Calculated properties

With DFT-r2SCAN, we obtain for BiAuP2S6 (space group R3) an incompressibility of 20 GPa.

With DFT-r2SCAN, we obtain for N13Sc12Zn (space group I4/m) an incompressibility of 209 GPa.

With DFT-r2SCAN, we obtain for Al2BeP4Sn (space group I-4) an incompressibility of 84 GPa.

With DFT-r2SCAN, we obtain for lutetium tungstate (space group R-3c) an incompressibility of 51 GPa.

Calculations on Ag3Ba2InSn4 (space group P-4m2) with DFT-r2SCAN yield an incompressibility of 53 GPa.

With DFT-r2SCAN, we obtain for Ti5W3C8 (space group R-3m) an incompressibility of 313 GPa.

With DFT-r2SCAN, we obtain for CoLaO6Te (space group P6322) an incompressibility of 155 GPa.

With DFT-r2SCAN, we obtain for Ti6MnFe14Si7 (space group R-3) an incompressibility of 243 GPa.

Calculations on Na4Pd2O (space group P4/nmm) with DFT-r2SCAN yield an incompressibility of 57 GPa.

Calculations on Po2Te (space group P4/mmm) with DFT-r2SCAN yield an incompressibility of 49 GPa.

With r2SCAN+rVV10, we obtain for In2KSe3TeTl (space group P21) an incompressibility of 27 GPa.

With DFT-r2SCAN, we obtain for wurtzite gallium arsenide an incompressibility of 72 GPa. As measured, GaAs (F-43m) has a bulk modulus of 76 GPa (polycrystal, 298 K).

Calculations on GaLaN2 (space group Pna21) with DFT-r2SCAN yield an incompressibility of 126 GPa.

With r2SCAN+U, we obtain for BaBiFeTiO6 (space group Pmc21) an incompressibility of 101 GPa.

Calculations on Nb3Re (space group Pm-3n) with DFT-r2SCAN yield an incompressibility of 225 GPa.

Calculations on Mg2Ni4SbSn (space group P4/mmm) with DFT-r2SCAN yield an incompressibility of 129 GPa.